Simulation summary

Task: estimate the r2SCAN meta-GGA result for Sc₂Pd₃Zn (space group P3̄m1).
Answer: shear modulus 26.5 GPa, Young's modulus 74.3 GPa, Poisson ratio 0.40, density 7.97 g/cm³, hydrostatic bulk modulus 128 GPa and universal anisotropy index 2.2

Q: What does r2SCAN meta-GGA give for AgVTeO₆ (space group P3̄1c)?
A: The shear modulus is 27.6 GPa, the Young's modulus is 74.8 GPa, the Poisson ratio is 0.36, the density is 5.61 g/cm³, the hydrostatic bulk modulus is 65.2 GPa and the universal anisotropy index is 3.3.

Task: estimate the r2SCAN meta-GGA result for Co₇Pt₃ (space group C2/m).
Answer: shear modulus 94.6 GPa, Young's modulus 247 GPa, Poisson ratio 0.31, density 13.3 g/cm³, hydrostatic bulk modulus 212 GPa and universal anisotropy index 1.4

Task: estimate the r2SCAN meta-GGA result for Nb₂AuC (space group P6₃/mmc).
Answer: shear modulus 78.9 GPa, Young's modulus 210 GPa, Poisson ratio 0.33, density 10.9 g/cm³, hydrostatic bulk modulus 203 GPa and universal anisotropy index 0.16

Q: What does r2SCAN meta-GGA give for PaPt₃ (space group P6₃/mmc)?
A: The shear modulus is 61.5 GPa, the Young's modulus is 169 GPa, the Poisson ratio is 0.37, the density is 18.8 g/cm³, the hydrostatic bulk modulus is 217 GPa and the universal anisotropy index is 0.83.

Task: estimate the r2SCAN meta-GGA result for Ti₄SnO₁₀ (space group P1̄).
Answer: shear modulus 103 GPa, Young's modulus 264 GPa, Poisson ratio 0.28, density 4.83 g/cm³, hydrostatic bulk modulus 191 GPa and universal anisotropy index 1.1

Task: estimate the r2SCAN meta-GGA result for Ba₃Au₄Si₄ (space group C2/m).
Answer: shear modulus 29.0 GPa, Young's modulus 75.9 GPa, Poisson ratio 0.31, density 8.12 g/cm³, hydrostatic bulk modulus 63.9 GPa and universal anisotropy index 0.36

Task: estimate the r2SCAN meta-GGA result for Cu₄AgAu₃ (space group I4/mmm).
Answer: shear modulus 32.7 GPa, Young's modulus 91.3 GPa, Poisson ratio 0.40, density 13.7 g/cm³, hydrostatic bulk modulus 149 GPa and universal anisotropy index 4.3

Q: What does r2SCAN+rVV10 give for ZrNCl (space group R-3m)?
A: The shear modulus is 26.6 GPa, the Young's modulus is 68.7 GPa, the Poisson ratio is 0.29, the density is 4.50 g/cm³, the hydrostatic bulk modulus is 39.8 GPa and the universal anisotropy index is 4.5.

Q: What does r2SCAN meta-GGA give for EuHCl (space group P4/nmm)?
A: The shear modulus is 28.6 GPa, the Young's modulus is 70.9 GPa, the Poisson ratio is 0.24, the density is 5.61 g/cm³, the hydrostatic bulk modulus is 45.2 GPa and the universal anisotropy index is 0.28.

Q: What does r2SCAN meta-GGA give for Y₆CoZn₅ (space group Immm)?
A: The shear modulus is 38.8 GPa, the Young's modulus is 97.2 GPa, the Poisson ratio is 0.25, the density is 5.75 g/cm³, the hydrostatic bulk modulus is 65.6 GPa and the universal anisotropy index is 0.41.

Q: What does r2SCAN meta-GGA give for Er₃CuGeS₇ (space group P6₃)?
A: The shear modulus is 33.9 GPa, the Young's modulus is 87.2 GPa, the Poisson ratio is 0.29, the density is 5.96 g/cm³, the hydrostatic bulk modulus is 64.4 GPa and the universal anisotropy index is 1.3.
As measured, it has a density of 6.0248 g/cm³ (hexagonal, calculated from X-ray cell).

Q: What does r2SCAN meta-GGA give for Y₄GeSe₃ (space group I4/mmm)?
A: The shear modulus is 50.5 GPa, the Young's modulus is 125 GPa, the Poisson ratio is 0.24, the density is 5.66 g/cm³, the hydrostatic bulk modulus is 78.8 GPa and the universal anisotropy index is 0.95.

Task: estimate the r2SCAN meta-GGA result for Mg₄Ni₅Bi₄ (space group R3m).
Answer: shear modulus 36.6 GPa, Young's modulus 95.4 GPa, Poisson ratio 0.30, density 8.45 g/cm³, hydrostatic bulk modulus 80.5 GPa and universal anisotropy index 0.25

Q: What does r2SCAN meta-GGA give for Cu₃CrTe₂S₂ (space group Cmm2)?
A: The shear modulus is 19.2 GPa, the Young's modulus is 49.3 GPa, the Poisson ratio is 0.28, the density is 5.19 g/cm³, the hydrostatic bulk modulus is 37.6 GPa and the universal anisotropy index is 0.18.

Q: What does r2SCAN meta-GGA give for Ba₂Pt₆SnP (space group C2/m)?
A: The shear modulus is 32.0 GPa, the Young's modulus is 87.4 GPa, the Poisson ratio is 0.37, the density is 11.9 g/cm³, the hydrostatic bulk modulus is 108 GPa and the universal anisotropy index is 1.3.

Q: What does r2SCAN meta-GGA give for BiCu₆O₈ (space group Fm3̄m)?
A: The shear modulus is 42.8 GPa, the Young's modulus is 116 GPa, the Poisson ratio is 0.36, the density is 5.93 g/cm³, the hydrostatic bulk modulus is 139 GPa and the universal anisotropy index is 0.01.

Q: What does r2SCAN+rVV10 give for Sc₅Bi₄Te (space group I4/m)?
A: The shear modulus is 39.4 GPa, the Young's modulus is 98.7 GPa, the Poisson ratio is 0.25, the density is 7.46 g/cm³, the hydrostatic bulk modulus is 66.8 GPa and the universal anisotropy index is 0.97.

Q: What does r2SCAN meta-GGA give for Ba₃LaTa₂O₉ (space group P3̄m1)?
A: The shear modulus is 61.0 GPa, the Young's modulus is 159 GPa, the Poisson ratio is 0.31, the density is 7.53 g/cm³, the hydrostatic bulk modulus is 134 GPa and the universal anisotropy index is 0.92.

Q: What does r2SCAN meta-GGA give for SrCaGaSi (space group Amm2)?
A: The shear modulus is 32.8 GPa, the Young's modulus is 78.5 GPa, the Poisson ratio is 0.20, the density is 3.43 g/cm³, the hydrostatic bulk modulus is 42.4 GPa and the universal anisotropy index is 0.28.

Task: estimate the r2SCAN meta-GGA result for Mg₄CuAg₂ (space group R3̄m).
Answer: shear modulus 27.2 GPa, Young's modulus 70.7 GPa, Poisson ratio 0.30, density 4.71 g/cm³, hydrostatic bulk modulus 58.0 GPa and universal anisotropy index 0.24

Task: estimate the r2SCAN meta-GGA result for Sr₆Nb₂O₁₁ (space group P1).
Answer: shear modulus 49.1 GPa, Young's modulus 127 GPa, Poisson ratio 0.29, density 5.03 g/cm³, hydrostatic bulk modulus 98.3 GPa and universal anisotropy index 0.15

Task: estimate the r2SCAN meta-GGA result for SrCaCu₂P₂ (space group P3̄m1).
Answer: shear modulus 54.6 GPa, Young's modulus 132 GPa, Poisson ratio 0.21, density 4.50 g/cm³, hydrostatic bulk modulus 74.2 GPa and universal anisotropy index 0.37

Task: estimate the r2SCAN meta-GGA result for ScFe₂BC (space group Cmcm).
Answer: shear modulus 106 GPa, Young's modulus 268 GPa, Poisson ratio 0.26, density 5.55 g/cm³, hydrostatic bulk modulus 185 GPa and universal anisotropy index 0.33

Task: estimate the r2SCAN meta-GGA result for La₂Cu₂O₅ (space group P4₂/m).
Answer: shear modulus 53.3 GPa, Young's modulus 142 GPa, Poisson ratio 0.33, density 6.59 g/cm³, hydrostatic bulk modulus 139 GPa and universal anisotropy index 1.4

Task: estimate the r2SCAN meta-GGA result for ZnGaAlSe₄ (space group I4̄).
Answer: shear modulus 27.5 GPa, Young's modulus 68.9 GPa, Poisson ratio 0.25, density 4.72 g/cm³, hydrostatic bulk modulus 46.1 GPa and universal anisotropy index 1.1

Q: What does r2SCAN meta-GGA give for CaCr₂As₂ (space group I4/mmm)?
A: The shear modulus is 23.7 GPa, the Young's modulus is 63.2 GPa, the Poisson ratio is 0.33, the density is 5.03 g/cm³, the hydrostatic bulk modulus is 61.9 GPa and the universal anisotropy index is 0.39.

Task: estimate the r2SCAN meta-GGA result for Ga3AlP4 (space group I-42m).
Answer: shear modulus 56.0 GPa, Young's modulus 139 GPa, Poisson ratio 0.24, density 3.68 g/cm³, hydrostatic bulk modulus 88.6 GPa and universal anisotropy index 0.44

Q: What does r2SCAN meta-GGA give for Sr₂CuO₂Cl (space group R3̄m)?
A: The shear modulus is 20.6 GPa, the Young's modulus is 54.9 GPa, the Poisson ratio is 0.34, the density is 3.99 g/cm³, the hydrostatic bulk modulus is 55.5 GPa and the universal anisotropy index is 0.37.

Task: estimate the r2SCAN meta-GGA result for Hf₅FeRu₄ (space group P4/mmm).
Answer: shear modulus 104 GPa, Young's modulus 265 GPa, Poisson ratio 0.28, density 13.5 g/cm³, hydrostatic bulk modulus 199 GPa and universal anisotropy index 0.38

Task: estimate the r2SCAN+rVV10 result for C₈H₁₃CdCl₂N₅O₄ (space group P1̄).
Answer: shear modulus 7.7 GPa, Young's modulus 20.8 GPa, Poisson ratio 0.34, density 2.15 g/cm³, hydrostatic bulk modulus 20.9 GPa and universal anisotropy index 1.4

Task: estimate the r2SCAN meta-GGA result for Ca2Cu7Al3 (space group P2/m).
Answer: shear modulus 47.4 GPa, Young's modulus 122 GPa, Poisson ratio 0.29, density 5.34 g/cm³, hydrostatic bulk modulus 94.8 GPa and universal anisotropy index 0.15